Q: What does sX-LDA give for FeTa2O6 (space group C2/m)?
A: The net spin moment is 0.44 μB per atom.

Task: estimate the hybrid DFT (HSE06) result for a N dopant on an O site (site 2 of 3) in orthorhombic BaO6Cl2 (space group Fdd2) (1 in 24).
Answer: calculated maximum bandgap in the neighbourhood of the Fermi energy 3.968 eV, calculated energy gap between occupied and unoccupied states 2.892 eV, total spin magnetic moment of the cell 1 μ_B and largest atomic spin magnetic moment 0.397 μ_B

Q: What does HSEsol give for a tetragonal Np2Ni2In(100) slab (space group P4/mbm) (10.5 Å film) (remark: not the ground state)?
A: The work function φ is 3.15 eV.

Q: What does BLYP give for the (11-20) surface of MgO (space group P63mc) (8.1 Å film)?
A: The CBM depth below vacuum is 2.38 eV.
When MgO (rocksalt, Fm-3m) is measured, the electron affinity is 0.85 eV (300 K).

Task: estimate the r2SCAN+rVV10 result for trigonal RbCrVCl6 (space group P312) (remark: doubtful).
Answer: m_e* 4.84 m0

Q: What does hybrid DFT (HSE06) give for a trigonal Y2CF2(11-20) slab (space group P-3m1) (10.9 Å film)?
A: The average nearest-neighbor distance is 2.303 Å, the vertical distance between the film's topmost and bottommost nuclei is 9.210 Å and the separation of the closest pair of atoms is 2.203 Å.

Q: What does DFT (r2SCAN) give for an orthorhombic Ti3Ir2NiInAl2(010) slab (space group Amm2) (18.7 Å film)?
A: The surface energy is 2.78 J m⁻².

Q: What does r2SCAN+SOC give for an orthorhombic Ca3RhCu(001) slab (space group Pmmn) (12.9 Å film) (remark: doubtful: it includes the strain energy of another functional's geometry)?
A: The surface energy is 0.64 J m⁻².